Compound	Space group	System	Method	Calculated Eg^dir [eV]
Mg₂OS	Pmmn	at 4 GPa	DFT-HSE06	4.341
ordered Sc₀.₅Al₀.₅N	Pmc2₁	-0.75% uniaxial strain parallel to [010]	DD-r²SCANH	3.891